| formula | space group | system | theory | remark | result |
|---|---|---|---|---|---|
| monoclinic In3Ga4AsSb6 | Cm | neutral Ga vacancy defect (VGa) (site 3 of 4), supercell size: 42 atoms | GGA-PBEsol | doubtful | net magnetic moment of the simulation cell (spin only) 0.361 μB; max. atomic spin moment ms 0.042 μB |
| TeO3 | R-3c | Al substituting for Te, 1 in 8 | GGA-PBEsol | - | net magnetic moment of the simulation cell (spin only) 3 μB; max. atomic spin moment ms 0.369 μB |
| B-type Sc2O3 | C2/m | Na substituting for Sc (site 3 of 3), 1 in 12 | r²SCAN | - | net magnetic moment of the simulation cell (spin only) 2 μB; max. atomic spin moment ms 0.589 μB |
| scheelite-type BaWO4 | - | Mg-for-W substitution (MgW), x_Mg = 25% | AM05+SOC | - | net magnetic moment of the simulation cell (spin only) 3.999 μB; max. atomic spin moment ms 0.749 μB; maximum on-site orbital magnetic moment (absolute value) 0.005 μB |
| orthorhombic CsCrI3 | Pbcn | Cl-for-I substitution (ClI) (site 1 of 2), substitution level 1/24 | BLYP | - | net magnetic moment of the simulation cell (spin only) 32 μB; max. atomic spin moment ms 3.705 μB |
| Mg2Cd3STe4 | Cm | Cu substituting for Cd (site 1 of 3), 1 in 9 | DD-PBE0 | doubtful | net magnetic moment of the simulation cell (spin only) 1 μB |
| MgV2O4 | I41/amd | Cd substituting for V, 1 in 8 | r2SCAN+rVV10 | doubtful: the smearing may have much effect on the result | net magnetic moment of the simulation cell (spin only) 1.2 μB |
| monoclinic ordered AgTe0.5S1.5 | Cc | Mn-for-Ag substitution (MnAg) (site 1 of 2), substitution level 1/12 | vdW-DF-cx | - | net magnetic moment of the simulation cell (spin only) 4 μB; max. atomic spin moment ms 4.293 μB |
| monoclinic Nb5CrCN5 | Pm | Hf-for-Nb substitution (HfNb) (site 2 of 5), substitution level 1/10 | HSE | not the ground state; doubtful | net magnetic moment of the simulation cell (spin only) 5.884 μB |
| clinopyroxene CoGeO3 | - | neutral O vacancy defect (VO) (site 2 of 3), supercell size: 40 atoms | GAM | - | net magnetic moment of the simulation cell (spin only) 24 μB; max. atomic spin moment ms 2.642 μB |
| InCrS3 | - | neutral S vacancy (next to 1 Cr and 2 In) in a sheet, 20-atom cell | r2SCAN+rVV10 | - | net magnetic moment of the simulation cell (spin only) 12 μB; max. atomic spin moment ms 2.928 μB |
| cubic TiNbVSn | F-43m | neutral Nb on the vanadium site (Nb_V), supercell size: 32 atoms | r²SCAN | doubtful | net magnetic moment of the simulation cell (spin only) 0.100 μB; max. atomic spin moment ms 2.106 μB |
| Mg2Zn3Se2Te3 | Cm | In substituting for Zn (site 1 of 3), 1 in 9 | r2SCAN+D3(BJ)-ATM | doubtful: the moment doesn't fit the electron count, so bands are partly filled on this k-mesh | net magnetic moment of the simulation cell (spin only) 0.875 μB; max. atomic spin moment ms 0.206 μB |
| triclinic Ba2LaRuO6 | P-1 | Sr-for-Ba substitution (SrBa), substitution level 1/6 | AM05 | not the ground state | net magnetic moment of the simulation cell (spin only) 8.971 μB; max. atomic spin moment ms 1.856 μB |
| rhombohedral BaTa2As2O11 | R-3m | Ge-for-As substitution (GeAs), x_Ge = 25% | r2SCAN+D3(BJ) | - | net magnetic moment of the simulation cell (spin only) 1 μB |
| D03 Fe3Ga | Fm-3m | As substituting for Fe (next to 4 Fe and 4 Ga), 1 in 24 | GGA-PBEsol | doubtful | net magnetic moment of the simulation cell (spin only) 46.26 μB |
| tetragonal Sr2Mn2OSe2F2 | I4/mmm | P-for-Se substitution (PSe), substitution level 1/8 | r2SCAN+rVV10 | doubtful | net magnetic moment of the simulation cell (spin only) 0.002 μB; max. atomic spin moment ms 4.048 μB |
| wurtz-kesterite Li2ZnGeSe4 | - | Br-for-Se substitution (BrSe) (site 3 of 4), substitution level 1/16 | LDA | - | net magnetic moment of the simulation cell (spin only) 0.999 μB; max. atomic spin moment ms 0.148 μB |
| monoclinic In3AlP3As | Cm | neutral As vacancy defect (VAs) (site 2 of 2), supercell size: 32 atoms | PBEsol+D3(BJ) | doubtful: the moment doesn't fit the electron count, so bands are partly filled on this k-mesh | net magnetic moment of the simulation cell (spin only) 0.768 μB; max. atomic spin moment ms 0.053 μB |
| triclinic LiSnBr3 | P-1 | Se-for-Br substitution (SeBr) (next to 1 Li), substitution level 1/18 | LDA | - | net magnetic moment of the simulation cell (spin only) 0.998 μB; max. atomic spin moment ms 0.289 μB |
| Tl2PbZrS4 | C2/c | neutral H interstitial, 32-atom cell | HSE | doubtful | net magnetic moment of the simulation cell (spin only) 0.000 μB; max. atomic spin moment ms 0.000 μB |
| trigonal Cd2Zn2S3Te | P3m1 | P-for-Te substitution (PTe) (next to 1 Cd and 3 Zn), substitution level 1/6 | vdW-DF | doubtful | net magnetic moment of the simulation cell (spin only) 0.349 μB; max. atomic spin moment ms 0.102 μB |
| cubic ZrRuFeSn | F-43m | neutral Sn vacancy defect (VSn), supercell size: 32 atoms | MS0 | doubtful | net magnetic moment of the simulation cell (spin only) 4 μB; max. atomic spin moment ms 1.904 μB |
| ZrRuIrAl | F-43m | Co substituting for Ru, 1 in 8 | LDA | doubtful | net magnetic moment of the simulation cell (spin only) 0.400 μB; max. atomic spin moment ms 0.365 μB |
| rhombohedral SrPuO4 | R-3m | neutral Pu on the Sr site (PuSr), supercell size: 24 atoms | LDA+U | - | net magnetic moment of the simulation cell (spin only) 14 μB; max. atomic spin moment ms 3.236 μB |
| orthorhombic VSnS4 | Imma | neutral Sn vacancy defect (Va_Sn), supercell size: 36 atoms | HISS | - | net magnetic moment of the simulation cell (spin only) 2.002 μB; max. atomic spin moment ms 1.713 μB |
| epsilon-InSe | P-6m2 | Cl-for-Se substitution (ClSe) (site 1 of 2), substitution level 1/16 | r2SCAN+D3(BJ) | doubtful: the moment doesn't fit the electron count, so bands are partly filled on this k-mesh | net magnetic moment of the simulation cell (spin only) 0.557 μB; max. atomic spin moment ms 0.052 μB |
| Mg2BiPO6 | Cmcm | Ge substituting for P, 1 in 4 | GGA-PBEsol | - | net magnetic moment of the simulation cell (spin only) 1 μB; max. atomic spin moment ms 0.426 μB |
| trigonal ScGeSb3Te7 | P3m1 | Zn-for-Sb substitution (ZnSb) (site 3 of 3), substitution level 1/9 | r²SCAN | doubtful: the moment doesn't fit the electron count, so bands are partly filled on this k-mesh | net magnetic moment of the simulation cell (spin only) 0.556 μB; max. atomic spin moment ms 0.100 μB |
| monoclinic CdGa4P4S | Cm | Ti-for-Ga substitution (TiGa) (site 2 of 4), substitution level 1/12 | WC | - | net magnetic moment of the simulation cell (spin only) 1 μB; max. atomic spin moment ms 0.596 μB |
| Hf3ZrO8 | I-42m | Bi substituting for Zr, 1 in 5 | HLE16 | - | net magnetic moment of the simulation cell (spin only) 0.998 μB; max. atomic spin moment ms 0.159 μB |
| Ba2LaTaO6 | R-3 | Pt substituting for Ta, 1 in 4 | N12 | - | net magnetic moment of the simulation cell (spin only) 1 μB; max. atomic spin moment ms 0.401 μB |